Task: estimate the RPBE result for the (10-10) face of intermetallic Re3Co (#194) (remark: on (10−10), nearest to Re).
Answer: dissociative adsorption barrier of gas-phase N2 (RPBE) 0.51 eV

Task: estimate the r²SCAN result for Sr7NdAl4Ta4O24 (P-43m).
Answer: shear modulus G 100 GPa and E-modulus 257 GPa

Q: What does DD-r2SCANH with spin-orbit coupling give for barium aluminum tantalate (#225)?
A: The computed band gap Eg is 6.01 eV.

Q: What does r²SCAN give for lithium zinc nitride (Li14Zn12N13) (#1)?
A: The formation energy from the elements is -0.39 eV atom⁻¹.

Task: estimate the r²SCAN result for the (010) face of manganese iridium boride (MnIrB) (#63).
Answer: work function φ 4.18 eV

Q: What does r²SCAN give for potassium lanthanum oxide (KLaO) (#129)?
A: The formation energy from the elements is -2.00 eV atom⁻¹.

Q: What does r²SCAN give for dimolybdenum phosphide (#11)?
A: The ρ is 8.32 g/cm^3, the energy relative to competing phases is 12 meV/atom, the cohesion energy is 5.34 eV atom⁻¹ and the D(EF) is 0.50 per eV per atom.

Q: What does r²SCAN give for lithium vanadium oxide (LiV3O4) (#221)?
A: The bulk modulus B is 195 GPa.

Q: What does GGA-PBEsol give for Ni8CuZn2Si12P (#216)?
A: The net magnetization is 0.00 μB/atom.

Task: estimate the r²SCAN result for TiTc2Al (Fm-3m).
Answer: net magnetization 0.00 μB/atom

Q: What does PBEsol ΔSCF give for lanthanum oxide iodide (#129)?
A: The Ce³⁺ Stokes shift is 0.20 eV.

Q: What does r²SCAN give for Hf8Ti24CuC20S16 (#156)?
A: The ρ is 6.13 g/cm^3, the energy relative to competing phases is 75 meV/atom, the cohesion energy is 6.58 eV atom⁻¹ and the D(EF) is 0.29 per eV per atom.